ScNb3C2P2 in P3m1 by DFT (r2SCAN) -> volume 14.0 Å³ per atom